DFT results

We ran r2SCAN on ScZr2Ru in Immm and found that its E_f is -0.36 eV atom⁻¹. We ran r2SCAN on Fe2RhSn in F-43m and found that its E_f is -0.14 eV atom⁻¹. When C8H8CuN10O4 in P21/c is calculated with r2SCAN+rVV10, the E_f is -0.01 eV atom⁻¹. When Sc2HfRh4Zn in R-3m is calculated with r2SCAN, the E_f is -0.97 eV atom⁻¹. We ran r2SCAN+rVV10 on Pb2OICl in Cmme and found that its E_f is -1.21 eV atom⁻¹. When AuVI6 in C2/m is calculated with r2SCAN+U+rVV10, the E_f is -0.26 eV atom⁻¹. When RaPu(PO4)2 in C2/c is calculated with r2SCAN+U, the E_f is -3.12 eV atom⁻¹. We ran r2SCAN on Cs3P6N11 in P4132 and found that its E_f is -0.77 eV atom⁻¹. We ran r2SCAN+rVV10 on C4H11NO2S in Pmn21 and found that its E_f is -0.38 eV atom⁻¹. When BaTc2F11 in I4/mcm is calculated with r2SCAN, the E_f is -2.79 eV atom⁻¹. We ran r2SCAN on LaInO3 in Imma and found that its E_f is -2.77 eV atom⁻¹. We ran r2SCAN on BaLa2Zn in P4/mmm and found that its E_f is -0.11 eV atom⁻¹. When Sr2AlZrS5 in Cmc21 is calculated with r2SCAN, the E_f is -1.94 eV atom⁻¹. When LiV2O3(PO4) in P21 is calculated with r2SCAN+U, the E_f is -2.49 eV atom⁻¹. When Rb2FeNpO6 in Fm-3m is calculated with r2SCAN+U, the E_f is -2.15 eV atom⁻¹. When SrPdSb in I41md is calculated with r2SCAN+rVV10, the E_f is -1.00 eV atom⁻¹. When RbTlPaBr6 in P-31c is calculated with r2SCAN+rVV10, the E_f is -1.60 eV atom⁻¹. We ran r2SCAN on CaY2Mg5 in I4/mmm and found that its E_f is -0.07 eV atom⁻¹. We ran r2SCAN+rVV10 on CeScBr6 in P-31m and found that its E_f is -1.96 eV atom⁻¹. We ran r2SCAN+rVV10 on Ba3ScAs3 in P21/c and found that its E_f is -1.43 eV atom⁻¹. When Cs4SrPb3F12 in Im-3m is calculated with r2SCAN, the E_f is -2.94 eV atom⁻¹. We ran r2SCAN on Hf5TiC5 in C2/m and found that its E_f is -0.94 eV atom⁻¹. We ran r2SCAN+rVV10 on Rb4NaI5 in R-3m and found that its E_f is -1.65 eV atom⁻¹. When YCuAl2 in R-3m is calculated with r2SCAN, the E_f is -0.50 eV atom⁻¹. We ran r2SCAN+rVV10 on CsK3U2Te6 in C2/m and found that its E_f is -1.22 eV atom⁻¹. We ran r2SCAN+rVV10 on SrAc2S4 in I-42d and found that its E_f is -2.56 eV atom⁻¹. We ran r2SCAN+rVV10 on C6H2O2F4 in P21/c and found that its E_f is -0.82 eV atom⁻¹. We ran r2SCAN on MgNiAl2 in Cmcm and found that its E_f is -0.37 eV atom⁻¹. When CoPd in Cmcm is calculated with r2SCAN, the E_f is 0.03 eV atom⁻¹. When Cs2Zn4V4O15 in C2/c is calculated with r2SCAN, the E_f is -2.29 eV atom⁻¹. When V13Fe2 in P-1 is calculated with r2SCAN, the E_f is -0.04 eV atom⁻¹. We ran r2SCAN on FeRuRhSn in F-43m and found that its E_f is -0.25 eV atom⁻¹.